crystal; space group; case; method; result
orthorhombic aluminum niobate; Cmcm; using the AlVO₄ cell parameters; SevenNet-l3i5 (machine-learned potential); "shear modulus (Hill average) 30.99 GPa; Young's modulus (Hill average) 84.92 GPa; Poisson's ratio (Hill average) 0.370; longitudinal speed of sound in a polycrystal 5.777 km/s; transverse speed of sound in a polycrystal 2.624 km/s; elastic Debye temperature 392.4 K"
NaAgO2; Pmmm; -; DFT (PBEsol); volume 13.0 Å³/atom
triclinic C₆H₁₆B₂Cl₄N₂; P-1; ε_biax = +3% in the (001) plane; HSE06+D3; calculated smallest direct gap 7.485 eV
Y3PdMg2; P4/mmm; -; DFT (PBEsol); "reflectance at 589 nm 51.63 %; refractive index at 589 nm 2.304; extinction coefficient at 589 nm 2.853; refractive index at 193 nm 0.961; extinction coefficient at 193 nm 2.086"